Simulation summary

compound & system & method & magnetic moment within the SiBr's atomic spheres (at 9.63 fs) [μB] & magnetic moment within the SiBr's atomic spheres (at 19.78 fs) [μB] & magnetic moment within the SiBr's atomic spheres (at 30.3 fs) [μB] & magnetic moment within the SiBr's atomic spheres (at 41.35 fs) [μB] & magnetic moment within the SiBr's atomic spheres (at 54.94 fs) [μB] & magnetic moment within the SiBr's atomic spheres (at 67.28 fs) [μB] \\
\hline
Si(111), with one H on each top Si atom, then modified (H replaced by Br: 5.2 per nm²) & recoil ejection of SiBr from the surface, kick along the outward normal to the group SiBr as a whole, which has 3 Si-Si bonds to the surface and whose Si lies 2.23 Å below the highest atom, 1.15 nm² cell at 0 K, one trajectory after a recoil of 16.42 eV & r2SCAN molecular dynamics & 0.00 & 0.00 & 0.00 & 0.00 & 0.00 & 0.15 \\